First-principles data

Task: estimate the r2SCAN result for glassy Al0.72Si0.28O1.64 (remark: a learned potential made the glass).
Answer: static dielectric constant 6.94

Task: estimate the r2SCAN result for amorphous Sn37In27Si22Ga14 oxide (remark: a learned potential made the glass).
Answer: static dielectric constant 11.7

Task: estimate the r2SCAN result for glassy Zn0.28Hf0.14Te0.58O1.72 (remark: a learned potential made the glass).
Answer: static dielectric constant 16.2

Task: estimate the r2SCAN result for amorphous Zn29Sn28Zr22Al21 oxide (remark: a learned potential made the glass).
Answer: static dielectric constant 14.3

Task: estimate the r2SCAN result for amorphous Ge27Sn15Se58 (remark: a learned potential made the glass).
Answer: static dielectric constant 20.1

Task: estimate the r2SCAN result for glassy As14Ge17Se69 (remark: a learned potential made the glass).
Answer: static dielectric constant 8.43

Task: estimate the r2SCAN result for glassy In0.41Sn0.36Al0.23O1.68 (remark: a learned potential made the glass).
Answer: static dielectric constant 14.5

Q: What does r2SCAN give for glassy Ge26Se56Te18 (remark: a learned potential made the glass)?
A: The static dielectric constant is 10.5.

Q: What does r2SCAN give for glassy Hf0.42Mg0.39La0.19O1.515 (remark: a learned potential made the glass)?
A: The static dielectric constant is 17.9.

Q: What does r2SCAN give for glassy In0.77Zn0.1Al0.08Ga0.05O1.45 (remark: a learned potential made the glass)?
A: The static dielectric constant is 15.0.

Task: estimate the r2SCAN result for glassy Si0.52B0.25Zr0.23O1.875 (remark: a learned potential made the glass).
Answer: static dielectric constant 6.95

Task: estimate the r2SCAN result for glassy SiHfZrOxNy (Si:Hf:Zr = 41:40:19, O:N = 54:46) (remark: a learned potential made the glass).
Answer: static dielectric constant 17.3

Q: What does r2SCAN give for glassy La0.35Zr0.35Al0.3O1.675 (remark: a learned potential made the glass)?
A: The static dielectric constant is 19.6.

Q: What does r2SCAN give for glassy Ge0.85Si0.1La0.05O1.975 (remark: a learned potential made the glass)?
A: The static dielectric constant is 6.54.

Task: estimate the r2SCAN result for amorphous Si38Mg36B26 oxide (remark: a learned potential made the glass).
Answer: static dielectric constant 5.93

Q: What does r2SCAN give for amorphous Si83Mg17 oxynitride with 6% N (remark: a learned potential made the glass)?
A: The static dielectric constant is 5.05.